When ZnIn₂GeN₄ in I-42m, #121 is calculated with r2SCAN, the r2SCAN Boltzmann-transport lattice thermal conductivity κl along the best-conducting direction at 300 K is 38.95 W/mK.
We ran r2SCAN on chalcopyrite ZnSiAs₂ in I-42d, #122 and found that its r2SCAN Boltzmann-transport lattice thermal conductivity κl along the best-conducting direction at 300 K is 22.57 W/mK.
We ran r2SCAN on AcN in P6₃mc, #186 and found that its r2SCAN Boltzmann-transport lattice thermal conductivity κl along the best-conducting direction at 300 K is 31.66 W/mK.
We ran r2SCAN on ordered Mg₀.₅Cd₀.₅Te in P-4m2, #115 and found that its r2SCAN Boltzmann-transport lattice thermal conductivity κl along the best-conducting direction at 300 K is 6.21 W/mK and its r2SCAN gain in phonon thermal conductivity at 300 K with all elements monoisotopic is 2.4 %.
When ordered ZnTe₀.₅Se₀.₅ in P-4m2, #115 is calculated with r2SCAN, the r2SCAN Boltzmann-transport lattice thermal conductivity κl along the best-conducting direction at 300 K is 12.91 W/mK and the r2SCAN gain in phonon thermal conductivity at 300 K with all elements monoisotopic is 4.1 %.
When PtSe in P4₂/mmc, #131 is calculated with r2SCAN, the r2SCAN Boltzmann-transport lattice thermal conductivity κl along the best-conducting direction at 300 K is 39.62 W/mK.
When InSiSe₃ in R-3, #148 (temperature: 300) is calculated with r2SCAN+rVV10, the r2SCAN Boltzmann-transport lattice thermal conductivity κl along the best-conducting direction at 300 K is 4.26 W/mK, the isotope-pure κph at T = 300 K, averaged over directions (BTE, r2SCAN) is 3.33 W/mK, the relative weight of four-phonon processes in the scattering of heat-conducting phonons at 300 K (r2SCAN Boltzmann transport) is 5.0 %, the phonon MFP at 50% of cumulative κL at 300 K from the Boltzmann transport equation with r2SCAN is 51.3 nm, the aa component of the lattice thermal conductivity tensor at 300 K (BTE with r2SCAN force constants) is 4.26 W/mK and the BTE-calculated b-direction phonon thermal conductivity κph at 300 K in r2SCAN is 4.26 W/mK.
We ran r2SCAN on HgCd₂Te₃ in Cmc2₁, #36 (temperature: 300) and found that its r2SCAN Boltzmann-transport lattice thermal conductivity κl along the best-conducting direction at 300 K is 1.11 W/mK, its isotope-pure κph at T = 300 K, averaged over directions (BTE, r2SCAN) is 0.98 W/mK, its relative weight of four-phonon processes in the scattering of heat-conducting phonons at 300 K (r2SCAN Boltzmann transport) is 32.8 %, its phonon MFP at 50% of cumulative κL at 300 K from the Boltzmann transport equation with r2SCAN is 56.0 nm, its aa component of the lattice thermal conductivity tensor at 300 K (BTE with r2SCAN force constants) is 0.93 W/mK and its BTE-calculated b-direction phonon thermal conductivity κph at 300 K in r2SCAN is 0.89 W/mK.
When Y2HfO5 in Cmcm is calculated with r2SCAN, the r2SCAN Boltzmann-transport lattice thermal conductivity κl along the best-conducting direction at 300 K is 11.71 W/mK.
We ran r2SCAN+rVV10 on CuIn₅S₈ in C2, #5 (temperature: 300) and found that its r2SCAN Boltzmann-transport lattice thermal conductivity κl along the best-conducting direction at 300 K is 4.90 W/mK, its isotope-pure κph at T = 300 K, averaged over directions (BTE, r2SCAN) is 4.37 W/mK, its relative weight of four-phonon processes in the scattering of heat-conducting phonons at 300 K (r2SCAN Boltzmann transport) is 14.9 %, its phonon MFP at 50% of cumulative κL at 300 K from the Boltzmann transport equation with r2SCAN is 80.8 nm, its aa component of the lattice thermal conductivity tensor at 300 K (BTE with r2SCAN force constants) is 4.18 W/mK and its BTE-calculated b-direction phonon thermal conductivity κph at 300 K in r2SCAN is 4.90 W/mK.
We ran r2SCAN+rVV10 on ordered Bi₂Te₂.₅S₀.₅ in Cm, #8 and found that its r2SCAN Boltzmann-transport lattice thermal conductivity κl along the best-conducting direction at 300 K is 1.41 W/mK.
We ran r2SCAN on orthorhombic SrSnO₃ in Pnma, #62 and found that its r2SCAN Boltzmann-transport lattice thermal conductivity κl along the best-conducting direction at 300 K is 5.02 W/mK.
When ordered Hf₀.₈₇₅Zr₀.₁₂₅O₂ in P1, #1 is calculated with r2SCAN, the r2SCAN Boltzmann-transport lattice thermal conductivity κl along the best-conducting direction at 300 K is 10.06 W/mK.
When Mg₂CdZnS₄ in I-42m, #121 is calculated with r2SCAN+rVV10, the r2SCAN Boltzmann-transport lattice thermal conductivity κl along the best-conducting direction at 300 K is 10.60 W/mK.
We ran r2SCAN+rVV10 on NaSnN in P63mc and found that its r2SCAN Boltzmann-transport lattice thermal conductivity κl along the best-conducting direction at 300 K is 21.30 W/mK.
We ran r2SCAN+rVV10 on ordered Ga₀.₅Al₀.₅Sb in R3m, #160 and found that its r2SCAN Boltzmann-transport lattice thermal conductivity κl along the best-conducting direction at 300 K is 41.18 W/mK.
We ran r2SCAN on zinc-blende CaTe (temperature: 300) and found that its r2SCAN Boltzmann-transport lattice thermal conductivity κl along the best-conducting direction at 300 K is 3.90 W/mK, its isotope-pure κph at T = 300 K, averaged over directions (BTE, r2SCAN) is 3.96 W/mK, its relative weight of four-phonon processes in the scattering of heat-conducting phonons at 300 K (r2SCAN Boltzmann transport) is 19.4 %, its phonon MFP at 50% of cumulative κL at 300 K from the Boltzmann transport equation with r2SCAN is 26.0 nm, its aa component of the lattice thermal conductivity tensor at 300 K (BTE with r2SCAN force constants) is 3.90 W/mK and its BTE-calculated b-direction phonon thermal conductivity κph at 300 K in r2SCAN is 3.90 W/mK.
We ran r2SCAN on Ga₂AlN₃ in Imm2, #44 and found that its r2SCAN Boltzmann-transport lattice thermal conductivity κl along the best-conducting direction at 300 K is 149.66 W/mK.
We ran r2SCAN on orthorhombic perovskite LaGaO₃ and found that its r2SCAN Boltzmann-transport lattice thermal conductivity κl along the best-conducting direction at 300 K is 5.45 W/mK.
We ran r2SCAN on CuInSiS₄ in I-4, #82 (temperature: 300) and found that its r2SCAN Boltzmann-transport lattice thermal conductivity κl along the best-conducting direction at 300 K is 9.55 W/mK, its isotope-pure κph at T = 300 K, averaged over directions (BTE, r2SCAN) is 7.77 W/mK, its relative weight of four-phonon processes in the scattering of heat-conducting phonons at 300 K (r2SCAN Boltzmann transport) is 16.7 %, its phonon MFP at 50% of cumulative κL at 300 K from the Boltzmann transport equation with r2SCAN is 145.6 nm, its aa component of the lattice thermal conductivity tensor at 300 K (BTE with r2SCAN force constants) is 6.80 W/mK and its BTE-calculated b-direction phonon thermal conductivity κph at 300 K in r2SCAN is 6.80 W/mK.
When K₂Zn₅As₄ in Cmcm, #63 is calculated with r2SCAN+rVV10, the r2SCAN Boltzmann-transport lattice thermal conductivity κl along the best-conducting direction at 300 K is 1.69 W/mK.
We ran r2SCAN on Ca₃TeO₆ in R-3, #148 and found that its r2SCAN Boltzmann-transport lattice thermal conductivity κl along the best-conducting direction at 300 K is 9.14 W/mK.
We ran r2SCAN on Ga2GeTe in I-42d and found that its r2SCAN Boltzmann-transport lattice thermal conductivity κl along the best-conducting direction at 300 K is 10.12 W/mK and its r2SCAN gain in phonon thermal conductivity at 300 K with all elements monoisotopic is 2.9 %.
When CuP₂ in P2₁/c, #14 is calculated with r2SCAN, the r2SCAN Boltzmann-transport lattice thermal conductivity κl along the best-conducting direction at 300 K is 3.35 W/mK.
When Ca₂ZnO₃ in P-3m1, #164 is calculated with r2SCAN, the r2SCAN Boltzmann-transport lattice thermal conductivity κl along the best-conducting direction at 300 K is 3.57 W/mK.
We ran r2SCAN on Sr2AlH7 in C2/c and found that its r2SCAN Boltzmann-transport lattice thermal conductivity κl along the best-conducting direction at 300 K is 3.85 W/mK.
When GaSiO₃ in P-31m, #162 is calculated with r2SCAN, the r2SCAN Boltzmann-transport lattice thermal conductivity κl along the best-conducting direction at 300 K is 29.21 W/mK.
When InAl2N3 in Cmc21 is calculated with r2SCAN, the r2SCAN Boltzmann-transport lattice thermal conductivity κl along the best-conducting direction at 300 K is 65.39 W/mK.
When Na₂PdO₂ in Immm, #71 is calculated with r2SCAN+rVV10, the r2SCAN Boltzmann-transport lattice thermal conductivity κl along the best-conducting direction at 300 K is 48.09 W/mK.
We ran r2SCAN+rVV10 on ordered Hg₀.₅Cd₀.₅Te in R3m, #160 and found that its r2SCAN Boltzmann-transport lattice thermal conductivity κl along the best-conducting direction at 300 K is 1.14 W/mK.
We ran r2SCAN on defect chalcopyrite ZnAl₂Te₄ and found that its r2SCAN Boltzmann-transport lattice thermal conductivity κl along the best-conducting direction at 300 K is 6.58 W/mK.
We ran r2SCAN on Mo₂SbAs₃O₁₂ in Pm, #6 and found that its r2SCAN Boltzmann-transport lattice thermal conductivity κl along the best-conducting direction at 300 K is 4.75 W/mK.